Computed values

With DFT (LDA), we obtain for CuGaMg2S4 (I-42m, tetragonal) an electron band mass of 0.20 mₑ.

Calculations on CaTa2O6 (C2/m) with DFT-HSE06 yield an electron band mass of 1.17 mₑ.

Calculations on BaH6OsSr (F-43m, cubic) with DFT-r2SCAN yield an electron band mass of 0.93 mₑ.

With DFT (LDA), we obtain for Ca2Cl6CsIn (R3, rhombohedral) an electron band mass of 0.63 mₑ.

With DFT-r2SCAN, we obtain for Pb3ZnSTe3 (R3m) (remark: doubtful: the gap is so narrow that the bands may be inverted) an electron band mass of 0.15 mₑ.

With DFT-r2SCAN, we obtain for Fr2H4Mg (I4/mmm, tetragonal) an electron band mass of 0.40 mₑ.

With DFT-r2SCAN, we obtain for OSiSr3 (Imma, orthorhombic) an electron band mass of 0.13 mₑ.

Calculations on AuBr3IK5 (Cm, monoclinic) with DFT-r2SCAN yield an electron band mass of 0.92 mₑ.

Calculations on AsBaIZn (R-3m, rhombohedral) with r²SCAN+D3(BJ) yield an electron band mass of 0.16 mₑ.

Calculations on TlCu2InCl6 (R-3) with DFT-r2SCAN yield an electron band mass of 0.48 mₑ.

Calculations on F6GaNaSn (P312, trigonal) with DFT-PBEsol yield an electron band mass of 0.65 mₑ.

With r²SCAN+SOC, we obtain for BrHSTl2 (P4mm, tetragonal) an electron band mass of 0.39 mₑ.

With DFT-r2SCAN, we obtain for ordered Al0.25In0.25Ga0.5OF (Amm2, orthorhombic) an electron band mass of 0.34 mₑ.

Calculations on CaP2Si (I-42d, tetragonal) with DFT-PBEsol yield an electron band mass of 0.53 mₑ.

Calculations on ordered ZrPtGe0.5Sn0.5 (R3m, rhombohedral) with DFT (LDA) yield an electron band mass of 0.98 mₑ.

Calculations on Ag2Se3Si (Cmc21, orthorhombic) with DFT-r2SCAN yield an electron band mass of 0.15 mₑ.

Calculations on AlHKP (P63mc, hexagonal) with optPBE-vdW yield an electron band mass of 0.45 mₑ.

With optB88-vdW, we obtain for Al2SSe2 (Cc, monoclinic) an electron band mass of 0.25 mₑ.

Calculations on Mg2GeO4 (Imma) with MGGAC yield an electron band mass of 0.34 mₑ.

With DFT-r2SCAN, we obtain for CaGeIn4O8 (R3m, rhombohedral) an electron band mass of 1.32 mₑ.

With vdW-DF2, we obtain for HfMgO6Sc2 (R3, rhombohedral) (remark: doubtful) an electron band mass of 3.05 mₑ.

With DFT-r2SCAN, we obtain for Ba2Bi2Mg2O (P63/mmc, hexagonal) an electron band mass of 0.29 mₑ.

With DFT (LDA), we obtain for CuF6LiSr (P312, trigonal) an electron band mass of 3.56 mₑ.

With DFT-HSE06, we obtain for Rb2Ca2SbBi (P4mm) an electron band mass of 0.19 mₑ.